Simulation summary

At the HSE06 ΔSCF level, a Si atom (bonded to 4 O at 1.59 to 1.63 Å; bonded to the added O; 4.3 Å into the amorphous SiO2 from the interface) at a Si dangling bond (backed by three O) with added OH (charge 0; 4.5 Å into the amorphous SiO2 from the interface) in a stack of Si(110) with an overlayer of SiO₂ (remark: atoms' shifts narrowly missed their lab check; one small model of the interface; the frozen core made Si's shifts 12% too large in test molecules) shows a core-level Si 2p binding-energy shift (relative to the same atom without the defect) of 0.26 eV.